Calculated properties

Task: estimate the r2SCAN+rVV10 result for a neutral O monovacancy (V_O) (site 1 of 3) in beta-nickel pyrophosphate (periodic cell with 33 atoms) (remark: not the ground state).
Answer: net spin moment of the cell 12 μB and largest spin moment on one atom 1.736 μB